r²SCAN predicts that monoclinic Mo$_{3}$Si$_{4}$Ge$_{2}$ (space group C2, no. 5) has a mean distance from Si to its 10 nearest neighbours of 2.645 Å and a mean distance from Ge to its 10 nearest neighbours of 2.656 Å.